Computed values

TaVGe4 [C2/m] by optB88-vdW → density of states within about 0.2 eV of the Fermi energy 0.367 states/eV per atom
Ti2O [P42/mnm], on the lattice of Zr2O by HSE06 hybrid DFT → density of states within about 0.2 eV of the Fermi energy 0.586 states/eV per atom
TiMoSi4 [F222] by r2SCAN meta-GGA → density of states within about 0.2 eV of the Fermi energy 0.302 states/eV per atom, orientationally averaged unscreened plasma frequency 3.216 eV, direction-averaged ρλ 22.22 10⁻¹⁶ Ω m²
Ca2YZn3 [P4/mmm] by r2SCAN meta-GGA → density of states within about 0.2 eV of the Fermi energy 0.618 states/eV per atom, orientationally averaged unscreened plasma frequency 4.800 eV, Drude ħω_p (ab-plane component) 5.071 eV, direction-averaged ρλ 12.93 10⁻¹⁶ Ω m², bulk resistivity × MFP, basal plane 11.72 10⁻¹⁶ Ω m², c-axis resistivity–mean free path product 16.31 10⁻¹⁶ Ω m²